Computed values

We ran r2SCAN on thallium tin fluoride (Tl2SnF6) [P-3m1, No. 164] and found that its average electron effective mass is 0.62 m_0.
When Ac3Ta2N5S2 [I4/mmm, No. 139] is calculated with r2SCAN, the average electron effective mass is 0.21 m_0.
When TlW(PO4)2 [P-1] is calculated with r²SCAN+U, the average electron effective mass is 3.00 m_0.
We ran r²SCAN+rVV10 on sodium lanthanum uranium selenide (NaLa2USe6) [R3, No. 146] and found that its average electron effective mass is 12.00 m_0.
When Sb2OSe2 [C2/m, No. 12] is calculated with r²SCAN+rVV10, the average electron effective mass is 0.40 m_0.
We ran r²SCAN+rVV10 on C4H5N3I2 [P-1, No. 2] and found that its average electron effective mass is 1.10 m_0.
We ran r²SCAN+rVV10 on NiBSe3 [C2/m, No. 12] and found that its average electron effective mass is 0.48 m_0.
We ran r2SCAN on CuZn(SO4)2 [C2/m, No. 12] and found that its average electron effective mass is 12.00 m_0.
We ran r²SCAN+rVV10 on BaSr2I6 [C2/m] and found that its average electron effective mass is 0.69 m_0.
We ran r²SCAN+U on Ce(HCO2)3 (cerium formate) [R3m, No. 160] and found that its average electron effective mass is 41.00 m_0.
When strontium palladium oxide (SrPdO3) [R-3c, No. 167] is calculated with r2SCAN, the average electron effective mass is 1.50 m_0.
When BaMn2(PO4)2 [C2, No. 5] is calculated with r²SCAN+U, the average electron effective mass is 0.61 m_0.
We ran r²SCAN+U on BaYCuCoO5 [P4/nmm, No. 129] and found that its average electron effective mass is 0.99 m_0.
We ran r²SCAN+U on chromium protactinium fluoride (CrPaF6) [I4/mmm, No. 139] and found that its average electron effective mass is 4.60 m_0.
We ran r²SCAN+rVV10 on ThTe3 [P21/m] and found that its average electron effective mass is 0.33 m_0.
When Tl2AgAlCl6 [P-3m1] is calculated with r²SCAN+rVV10, the average electron effective mass is 0.71 m_0.
When strontium copper chromium sulfide (SrCuCrS3) [P21/m, No. 11] is calculated with r2SCAN, the average electron effective mass is 2.80 m_0.
When magnesium manganese oxide (MgMn4O8) [C2/m, No. 12] is calculated with r²SCAN+U, the average electron effective mass is 2.40 m_0.
When MoBr3 (molybdenum tribromide) [P63/mcm, No. 193] is calculated with r²SCAN+U+rVV10, the average electron effective mass is 2.10 m_0.
We ran r²SCAN+rVV10 on rubidium copper telluride (Rb3CuTe2) [R-3c, No. 167] and found that its average electron effective mass is 0.34 m_0.
When silver mercury indium bromide (AgHg2InBr4) [P1, No. 1] is calculated with r²SCAN+rVV10, the average electron effective mass is 0.72 m_0.
We ran r²SCAN+U on potassium uranium chloride (K3UCl6) [P21/c, No. 14] and found that its average electron effective mass is 43.00 m_0.
We ran r²SCAN+rVV10 on C15H12MoN2O6 [P-1] and found that its average electron effective mass is 32.00 m_0.
We ran r²SCAN+U on aluminum uranium titanium oxide (AlUTiO6) [P-31c, No. 163] and found that its average electron effective mass is 2.60 m_0.